{"compound": "low-density a-InGaZnO4 model with ρ = 5.53 g·cm⁻³", "system": "O atom (bonded to 1 In, 1 Ga and 2 Zn; 3.10 Å from the defect) at interstitial H (charge -1; as a hydroxyl; nearest metals Ga at 2.4 Å, Zn at 2.5 Å, In at 3.1 Å, Ga at 3.4 Å and Zn at 3.6 Å)", "method": "r²SCAN", "remark": "such values missed their lab check; a learned potential made the glass; metals trap two of the electrons, and in HSE06 such forms are almost never as stable as charge +1; includes a lasting rearrangement of the glass", "nuclear quadrupole coupling constant C_Q of ¹⁷O [MHz]": 4.12, "EFG tensor asymmetry": 0.55}